Calculated properties

crystal	method	remark	result
cubic SiGe(110) covered by fcc Rh(110)	r2SCAN+rVV10	this method failed a lab check: work of separation	W_sep 4.37 J/m²
Er contact to BeTe(001)	r2SCAN with HSE06 band edges	this method failed a lab check: a barrier's change between two contacts on one III–V crystal; this method failed a lab check: a barrier's change between two nitrides or other such compounds on Si or Ge; 4f levels left out	Schottky barrier height for electrons 1.28 eV; Schottky barrier height for holes 1.13 eV
IrRh deposited on a-HfO2	r2SCAN	a learned potential made the glass	workfunction of the detached gate metal 4.79 eV; unrelaxed W_sep 1.75 J/m²
P63/mmc TaS2(0001) on R-3 ZnSnF6(01-12)	r2SCAN+rVV10	this method failed a lab check: work of separation	W_sep 0.180 J/m²
pyrochlore yttrium pyrogermanate	HSE06	-	calculated electronic band gap 5.19 eV
cubic PbTe(100) covered by cubic NaF(100)	r2SCAN+rVV10	-	W_sep 0.286 J/m²; closest atomic contact across the interface 3.00 Å; interfacial dipole shift -0.920 eV
Pnma SnSe(100) on Pmn21 Cu2CdSiS4(010)	r2SCAN+rVV10	-	W_sep 0.325 J/m²; closest atomic contact across the interface 2.49 Å; interfacial dipole shift -0.341 eV
fluorite ThO2(110) covered by rutile RuO2(100)	r2SCAN+rVV10	-	closest atomic contact across the interface 1.92 Å; interfacial dipole shift 2.37 eV